Computed values

tetragonal rutile tin dioxide, complex of Zn incorporated on the Sn sublattice and Ta incorporated on the Sn sublattice (Zn_Sn–Ta_Sn), charge +1, spin 1, about C1 symmetry, nucleus: Ta with 6 O at 1.86 to 2.09 Å, part of the defect, 4.9 Å from the atom with the most spin by DFT-HSE06 (remark: transition-metal guests' couplings missed their lab check; the PAW potential made test molecules' isotropic parts too large; the isotropic part lacks core polarization; in a test radical the isotropic part was over 25% off the all-electron value) -> isotropic hyperfine coupling constant of ¹⁸¹Ta -0.39 MHz
corundum (alumina), Ta interstitial defect (Ta_i), charge +2, spin 1/2, about Ci symmetry, nucleus: Ta with 6 O at 2.08 to 2.11 Å and 2 Al at 2.33 Å, part of the defect and with the most spin by PBEsol on HSE06 geometries (remark: transition-metal guests' couplings missed their lab check; this charge is never the stable one; much of the isotropic part may be the PAW potential's error; the PAW potential made test molecules' isotropic parts too large; the orbital term is left out, and may be large; the isotropic part lacks core polarization) -> isotropic hyperfine coupling constant of ¹⁸¹Ta -368 MHz